Simulation summary

amorphous InGaZnO4 of low density (4.75 g/cm³), O atom (bonded to 2 Ga and 1 Zn at 1.84 to 2.00 Å), defect-free, quenched sample 1 by HSE06 on r2SCAN geometries (remark: such values missed their lab check; a learned potential made the glass) => ¹⁷O C_Q -4.60 MHz
amorphous In-Ga-Zn-O (In:Ga:Zn = 2:1:1), O atom (bonded to 1 In and 2 Ga at 1.85 to 2.24 Å), no defects, quench #6 by DFT (r2SCAN) (remark: such values missed their lab check; a learned potential made the glass) => ¹⁷O C_Q 5.45 MHz, asymmetry parameter η of the electric field gradient tensor 0.33